Compound & Symmetry & Method & Result \\
\hline
Ba2Cu2RhF12 & No. 2 & r2SCAN & elastic constant (C45) -3.1 GPa; elastic constant (C46) -0.3 GPa; elastic constant (C56) 3.6 GPa \\
AgSbO(SeO3)2 & No. 63 & r2SCAN+rVV10 shifted to the HSE06 gap & refractive index at long wavelengths 1.99; electronic permittivity 3.97; refractive index at 589 nm 2.04; birefringence at long wavelengths 0.154; birefringence at 589 nm 0.168; Abbe number 28 \\
ScMgZn10 & No. 47 & r2SCAN & states at the Fermi level per eV per atom of its element (Sc 3d) 1.15; states at the Fermi level per eV per atom of its element (Zn 3d) 0.007 \\
cubic CaMn7O12 & - & r2SCAN+U & electrons per atom (filled shells, Mn 3d) 4.9; band centre from the Fermi level (filled shells, Mn 3d) -4.70 eV; electrons per atom (filled shells, O 2p) 5.1; band centre from the Fermi level (filled shells, O 2p) -4.38 eV \\
MgRh2Se4 & No. 227 & r2SCAN & electron density of states mass 1.1 m_e; effective density of conduction states at 300 K 3e+19 per cm³; distance to the next conduction band 0.00 eV; hole mass 2.1 m_e; hole density of states mass 10 m_e; effective density of valence states at 300 K 8.1e+20 per cm³ \\
BaPtSi2 & No. 59 & r2SCAN & mean Bader charge (Ba) 1.20 e; mean Bader charge (Pt) -1.86 e; mean Bader charge (Si) 0.33 e \\
Mn2Co2NiRhGa2 & No. 115 & r2SCAN & interband ε2 (3 eV) 16; interband ε2 (5 eV) 7.9 \\
Na2CaCdAs2 & No. 26 & r2SCAN & formation energy -0.83 eV per atom \\